First-principles data

[LAK on r2SCAN geometries] In-Zn-O in the amorphous phase (In:Zn at. ratio 1:3), O atom (bonded to 1 In and 3 Zn; 2.88 Å from the defect) at an O vacancy holding one H (charge +1; as H on metal; the missing O was bonded to 1 In and 3 Zn; nearest metals Zn at 1.8 Å, In at 2.1 Å, Zn at 2.5 Å, Zn at 2.6 Å and Zn at 2.9 Å) (remark: such values missed their lab check; a learned potential made the glass): C_Q (e²qQ/h) of ¹⁷O = 2.33 MHz
[r2SCAN ΔSCF on r2SCAN+rVV10 geometries] clean monoclinic HfO2(001) surface, W atom (bonded to 6 F, and to O of the surface) of intact adsorbed WF6, coverage 0.95 per nm² (remark: not checked against measurements; the surface is metastable, as it has a lower form; at best metastable, as a reacted form is lower; a bond of the surface opens; less sure, as electrons probably drifted into a level that the hole pulls down; less sure for a transition metal in a compound): W 4f7/2 core-level shift with respect to W bound to 6 F atoms in gaseous WF6 = -2.61 eV, final-state component ΔE_final of the W 4f7/2 shift from W bonded to 6 F in WF6 gas = -2.07 eV
[r2SCAN molecular dynamics] fluorinated bixbyite-type Y2O3(111) with a bridging F density of 3.1 nm⁻², recoil ejection of O from the surface, kick along the outward normal to the O atom, which has 4 O-Y bonds to the surface and lies 1.78 Å below the highest atom, 1.94 nm² cell at 0 K (remark: not checked against measurements): threshold energy for recoil ejection = 11.7 eV, ratio of the recoil energy threshold to the removal energy with atoms held fixed = 1.19
[DD-PBE0 on HSE06 geometries] alpha-quartz GeO2 (P3121), N on O's site next to Y on Ge's site, charge 0, spin 1, about C1 symmetry, nucleus: O with 2 Ge at 1.74 Å, 3.03 Å from the atom with the most spin: a_iso(¹⁷O) = -4.04 MHz, anisotropic ¹⁷O hyperfine coupling constant b (A∥ = a + 2b) = -1.02 MHz, ¹⁷O quadrupole coupling constant = -7.68 MHz, net spin within the atom's Voronoi cell = 0.011 electrons
[ωB97M-V/C-PCM//B3LYP-D4] solution-phase reaction HF + GeF2(OH)(GeH3) → GeH4 + GeF3(OH) (solvent: water), undissociated molecules at 1 mol/L in pure water, no explicit solvent (remark: checked against only a few measurements): ΔG at 25 °C = 2.4 kJ mol⁻¹
[PBEsol on HSE06 geometries] gallium mononitride (GaN), B atom occupying a Ga lattice site paired with a P atom occupying a N lattice site, charge +1, spin 1/2, about Cs symmetry, nucleus: P with 1 B at 2.15 Å and 3 Ga at 2.25 to 2.26 Å, part of the defect and with the most spin (remark: this charge is never the stable one; the isotropic part lacks core polarization; in a test radical the isotropic part was over 25% off the all-electron value): isotropic ³¹P hyperfine coupling constant = 163 MHz, ³¹P anisotropic hyperfine coupling constant b (A∥ = a + 2b) = 111 MHz
[DFT-PBEsol] tetragonal hafnium(IV) silicate (HfSiO4) (I4_1/amd, tetragonal), diffusion of interstitial Br, path: the lowest for long-range travel along one line, charge +1 (remark: a rival form or path lies close; not checked against measurements): ΔP_min, lowest principal value of the transition-state elastic dipole tensor less the orientational average of the ground-state one (P > 0 for expansion) = -6.3 eV, ΔP_2 (ΔP_1 ≤ ΔP_2 ≤ ΔP_3), principal values of the saddle-point elastic dipole minus the orientation-averaged ground-state dipole, positive = expansive = 0.0 eV, max. principal value of the migration dipole tensor, transition state minus orientational average of the ground state (> 0 for expansion) = 18.2 eV
[transition-state theory with Eckart tunneling on ωB97M-V//ωB97X-D3(BJ)] the gas-phase ligand exchange GeCl4 + In(CH3)3 → GeCl3CH3 + In(CH3)2Cl (remark: not checked against measurements): log10 of the reaction efficiency k/k_coll at 100 °C in the high-pressure limit = -15.6, log10 of the reaction efficiency k/k_coll at 200 °C in the high-pressure limit = -13.6, log10 of the reaction efficiency k/k_coll at 300 °C in the high-pressure limit = -12.3, log10 of the reaction efficiency k/k_coll at 400 °C in the high-pressure limit = -11.3
[ωB97M-V/SMD//B3LYP-D4] neutral aqueous hydrolysis of WO2(OH)–OWO2OH (a cluster mimicking WO3) at the W–O bond, 1 further explicit water, in pure water, hydrolysis (remark: this method missed its lab check; includes the metal's uptake of water; the metal may hold too few waters; forms with a further bridge, which can be much lower, were left out): G_rel of the reactant complex (RC) at 25 °C, with the infinitely separated reactants set to zero = -20.3 kJ mol⁻¹, transition-state Gibbs energy with respect to the separated reactants (W–O scission, 25 °C) = 13.9 kJ mol⁻¹, ΔG of the product complex vs. separated reactants (25 °C) = 13.4 kJ mol⁻¹
[DFT-HSE06] tetragonal strontium titanium trioxide (I4/mcm, tetragonal), Ru atom occupying a Ti lattice site, charge +2, spin 1, about C1 symmetry, nucleus: Ru with 6 O at 1.86 to 1.97 Å, part of the defect and with the most spin (remark: some of the distortion may be the host's own): net spin within the atom's Voronoi cell = 1.301 electrons, s-projected spin magnetization within the atom's PAW sphere = 0.005 electrons, N_p↑ − N_p↓ in the atom's PAW sphere = 0.003 electrons, d-orbital spin population in the atom's PAW sphere = 1.299 electrons
[DFT-HSE06] alpha-aluminum(III) oxide, Co atom occupying an Al lattice site, charge +1, spin 1/2, about C3 symmetry, nucleus: O with 4 Al at 1.84 to 1.98 Å, 3.52 Å from the atom with the most spin, mean of 3 alike: principal component of A(¹⁷O) with the smallest absolute value = -0.11 MHz, ¹⁷O HFC principal value A_ii (second largest in magnitude) = -0.18 MHz, ¹⁷O HFC principal value A_ii (greatest in magnitude) = -1.49 MHz, core correction A_1c to the ¹⁷O Fermi-contact hyperfine coupling = 0.18 MHz
[r2SCAN on r2SCAN+rVV10 geometries] hydroxylated MgO(111), with 13.1 bridging OH per nm², C atom (in C5H7O2, which has no bond to the surface; bonded to H and 2 C) of reacted acetylacetone (enol) (split into C5H7O2 (with no bond to the surface) and H (on O)), coverage 1.09 per nm² (remark: other products may be lower): net Bader charge of the carbon atom in the ground state = 0.03 e, final-state partial charge on C from Bader analysis, including the charge of the core hole = -1.23 e, increase in the adsorbate's Bader electron population with the core hole (an overestimate of the charge transfer) = 0.09